Computed values

formula & symmetry & system & theory & remark & result & lab value \\
\hline
HgHCl & P1, #1 & - & optB88-vdW & - & formation energy -0.49 eV atom⁻¹ & - \\
TaTi$_{3}$C$_{2}$ & P$\bar{3}$m1, #164 & - & DFT-PBEsol & - & theoretical band gap 0.00 eV & - \\
KNaSe & P4/nmm, #129 & - & DFT-r2SCAN & - & formation energy -1.30 eV atom⁻¹ & - \\
Y2CSe & R-3m & - & HISS & - & theoretical band gap 0.69 eV & - \\
SrMgAu2 & P4/mmm & - & DFT-PBEsol & - & average volume per atom 21.9 Å3/atom & - \\
LiAg$_{3}$TiSe$_{2}$S$_{2}$ & Cmm2, #35 & - & DFT-r2SCAN & - & crystal density 4.555 g/cm³; average nearest-neighbour interatomic distance 2.464 Å; unit cell dimension a 8.494 Å; lattice parameter b 8.547 Å; c 6.030 Å; average bond length from Se to its 5 closest atoms 2.646 Å & - \\
BaMgCu2 & R-3m & - & DFT-r2SCAN & - & phonon-limited basal-plane resistivity at 300 K 18.10 μΩ·cm; phonon-limited resistivity along the c axis at 300 K 42.97 μΩ·cm; electron-phonon interaction constant lambda 0.447; electronic mean free path at T = 300 K 6.810 nm & - \\
Ti$_{6}$NbMoC$_{4}$ & R3m, #160 & - & DFT (LDA) & - & formation energy -0.61 eV atom⁻¹ & - \\
CsNaZn$_{2}$P$_{2}$ & P4mm, #99 & - & DFT-HSE06 & - & theoretical lowest direct bandgap 1.245 eV & - \\
GePb$_{2}$Si$_{2}$C$_{4}$Sn & P1, #1 & uniaxial strain ε = -0.5% along [001] & DFT-PBEsol & without LO-TO splitting & maximum zone-center phonon frequency (no LO-TO splitting) 736 cm^-1 & - \\
PtAg$_{3}$ & Pm$\bar{3}$m, #221 & pressure: 2 GPa & DFT (LDA) & - & lowest zone-center optical phonon frequency (negative if imaginary) 124.6 cm^-1 & - \\
Ni$_{5}$SbTe$_{2}$ & I4/mmm, #139 & pressure: 2 GPa & DFT (LDA) & - & density of states within about 0.2 eV of the Fermi energy 0.694 states/eV per atom & - \\
HfH$_{2}$S$_{2}$ & C2/m, #12 & - & GW (G0W0 from PBEsol) & - & theoretical band gap 2.46 eV & - \\
Mn$_{4}$S$_{3}$Se & Cm, #8 & - & TASK & not the ground state & largest local spin magnetic moment μ$_{spin}$ 4.577 Bohr magnetons & - \\
MgZnIn$_{4}$O$_{8}$ & R3m, #160 & - & DFT-r2SCAN & without LO-TO splitting & maximum zone-center phonon frequency (no LO-TO splitting) 658 cm^-1 & - \\
Ca3Pd2 & Immm & - & DFT-r2SCAN & - & resistivity ρ at 300 K 20.3 μΩ·cm & - \\
NaCl-type InAs & - & uniaxial strain ε = -1.5% along [110] & HISS & - & theoretical band gap 0.00 eV & unstrained InAs (zincblende, F-43m): band gap = 0.36 eV (300 K, direct) \\
CaRu$_{2}$SiGe & I4mm, #107 & - & DFT-HSE06 & without LO-TO splitting & maximum zone-center phonon frequency (no LO-TO splitting) 401 cm^-1 & - \\
K$_{2}$GaH$_{5}$ & P4/mmm, #123 & - & MS2 & - & formation energy -0.17 eV atom⁻¹ & - \\
LaYPdZn & F-43m & - & DFT-r2SCAN & - & average volume per atom 23.9 Å3/atom & - \\
Zr6CN5 & P-31m & - & DFT-r2SCAN & - & phonon-limited basal-plane resistivity at 300 K 32.10 μΩ·cm; phonon-limited resistivity along the c axis at 300 K 20.72 μΩ·cm; electron-phonon interaction constant lambda 0.436; electronic mean free path at T = 300 K 7.994 nm & - \\
LaZnAl$_{3}$ & I$\bar{4}$m2, #119 & - & BEEF-vdW & - & average volume per atom 20.9 Å3/atom & - \\
Ta$_{3}$W$_{2}$Ti & P3m1, #156 & - & PBEsol+DMFT & - & maximum dynamically screened moment of a d shell in the paramagnetic state 0.216 Bohr magnetons; largest instantaneous d-electron local moment 1.601 Bohr magnetons; quasiparticle mass enhancement 1.057 & - \\
Bi4SSeTe4 & Cm, monoclinic & - & rVV10 & - & CBM effective mass 0.12 m0 & - \\
NaTlSe2S & Cm & - & DFT-r2SCAN & doubtful & ε$_{s}$ 16.7 & - \\
CrPdFe3Ni & R3m & - & DFT-r2SCAN & - & density of states within about 0.4 eV of the Fermi energy 0.776 states/eV per atom; spin polarization ratio near the Fermi energy -24.84 %; frequency of the highest optical mode at Γ in the computed cell 371.7 cm^-1; largest local spin magnetic moment μ$_{spin}$ 3.535 Bohr magnetons; ΔH$_{mix}$ relative to CrPdNi$_{4}$ (F$\bar{4}$3m) and CrPdFe$_{4}$ (F$\bar{4}$3m) -46.63 meV atom⁻¹ & - \\
GaAlNP & Pmc2$_{1}$, #26 & pressure: 9 GPa & DFT-PBEsol & - & average volume per atom 14.1 Å3/atom & - \\
Ca$_{2}$Sb$_{2}$O$_{7}$ & C2/m, #12 & - & G0W0+BSE & - & binding energy of the lowest zero-momentum exciton 1.209 eV; energy of the lowest optically active exciton 4.745 eV; n at 589 nm including e–h interaction 1.764 & - \\
CdZn$_{3}$SSe$_{3}$ & P3m1, #156 & - & DFT-PBEsol & - & average volume per atom 22.9 Å3/atom & - \\
MgHgZn$_{2}$Se$_{4}$ & P$\bar{4}$m2, #115 & - & TASK & - & CBM effective mass 0.18 m0 & - \\
NbNiAl$_{2}$ & Pmmn, #59 & - & DFT-r2SCAN & - & crystal density 5.870 g/cm³; average nearest-neighbour interatomic distance 2.520 Å; unit cell dimension a 3.971 Å; lattice parameter b 5.321 Å; c 5.504 Å; mean distance between the aluminum site and the 12 closest atoms 2.767 Å & - \\
MgCdVO4 & Cm & - & r2SCAN+D3(BJ) & doubtful: it includes the strain energy of another functional's geometry & formation energy -2.23 eV atom⁻¹ & - \\